Compound & Symmetry & Case & Theory & Remark & Shortest Ba–N bond length, q = +1 [angstrom] & Δr(Ba) from the lattice site, q = +1 [angstrom] \\
\hline
wurtzite GaN & P63mc & Ba on Ga's site & DFT-r2SCAN & this charge state isn't settled & 2.39 & 0.16 \\